DFT results

Crystal  System  Functional  Remark  Result
amorphous Zr2Al2O7 network  reaction Zr-O + HBr → Zr-Br + H-O of one molecule with one Zr-O bond, at one 2.19 Å bond picked as typical, with the attacked Zr bonded to 7 O, and the leaving O to 1 Al and 3 Zr at angles of 101°, 105° and 114° to the bond, with the molecule beside it, before it reacts  r2SCAN+rVV10  a learned potential made the glass; other bonds change too  partial charge of the attacked zirconium from Bader analysis 2.58 e; AIM charge on the departing oxygen atom -1.46 e; Bader effective charge of the Br atom originating from the molecule -0.13 e; Bader charge q(H) of the transferred atom 0.01 e
amorphous ZrO2 network  reaction Zr-O + H2S → Zr-SH + H-O of one molecule with one Zr-O bond, at one 1.96 Å bond picked for a low product, with the attacked Zr bonded to 6 O, and the leaving O to 2 Zr at an angle of 146° to the bond, with the molecule beside it, before it reacts  r2SCAN+rVV10  a learned potential made the glass; other bonds change too  partial charge of the attacked zirconium from Bader analysis 2.62 e; AIM charge on the departing oxygen atom -1.31 e; Bader effective charge of the S atom originating from the molecule 0.01 e; Bader charge q(H) of the transferred atom -0.01 e